Calculated properties

rev-vdW-DF2 predicts that SiH₃SiH₂SiH₂ on the Si-terminated (112) surface of tetragonal MoSi₂ bearing 4.0 N(CH₃)₂ species per nm² (1.24 nm² cell) (remark: this method missed its lab check on clean surfaces) has an E_f (vs. SiH₄(g), H₂(g)) of -0.38 eV and a shift in adsorption energy vs. the clean surface (positive if weaker) of 0.64 eV.
DFT-HSE06 gives amorphous indium zinc oxide (5:1 In:Zn) with one O replaced by F (at an O site originally bonded to In at 2.04 Å, In at 2.06 Å, In at 2.08 Å, Fermi level at the conduction band minimum, against ½F2 and ½O2) (remark: a learned potential made the glass; not checked against measurements; one site in one model; it settled at another place or with other bonds) a formation energy at charge +1 of -1.98 eV.
RPBE//rev-vdW-DF2 predicts that SiHI2 adsorbed on Si-terminated PtSi(011) (axes b < a < c) precovered with 3.8 CH3 per nm² (1.58 nm² cell) (remark: the same calculation in rev-vdW-DF2 missed its lab check on clean surfaces) has a formation energy E_f with respect to gaseous HI, SiH₄ and H₂ of -1.62 eV and a shift in adsorption energy vs. the clean surface (positive if weaker) of 0.24 eV.
optB88-vdW//rev-vdW-DF2 gives atomic H adsorbed on Si-terminated CoSi2(111) precovered with 6.1 Si per nm² (1.49 nm² cell) (remark: the same calculation in rev-vdW-DF2 missed its lab check on clean surfaces; the surface itself rearranges) a reaction energy of formation from gaseous H₂ of -0.55 eV.